InGaZnO$_{4}$ quenched into the amorphous state at 270 K ps⁻¹, O atom (bonded to 3 Ga; to 1 In and 2 Ga without the defect; 3.38 Å from the defect) at interstitial H (charge -1; as a hydroxyl; nearest metals Ga at 2.2 Å, Ga at 2.3 Å, Ga at 2.6 Å, Zn at 2.7 Å and Ga at 2.8 Å); HSE06 on r²SCAN geometries (remark: such values missed their lab check; a learned potential made the glass; metals trap two of the electrons, and in HSE06 such forms are almost never as stable as charge +1; includes a lasting rearrangement of the glass); ¹⁷O quadrupole coupling C_Q (eQV_zz/h): 5.78 MHz